Computed values

## sphalerite-type cadmium selenide
r2SCAN+D4 results
enthalpy of formation: -0.75 eV/atom
measured: CdSe (P63mc): formation enthalpy = -144.8 kJ/mol

## Na2ZnSn2S6 [Fdd2]
LAK results
enthalpy of formation: -0.87 eV/atom